formula	case	functional	remark	adsorption energy, defined as E(adsorbate/surface) − E(surface) − E(free adsorbate) [eV]
Ta(NtBu)(NEt2)3 adsorbed on bare monoclinic HfO2(-111)	molecular adsorbate, areal density 0.57 nm⁻²	RPBE-D3//r2SCAN+rVV10	not checked against measurements	-2.19
Zr(NMe2)4 adsorbed on α-cristobalite SiO2(101) with 2.4 OSiMe3 and 2.4 OH per nm²	molecular adsorbate, areal density 0.61 nm⁻²	ωB97M-V//r2SCAN+rVV10	not checked against measurements; one of several forms of this termination	-0.97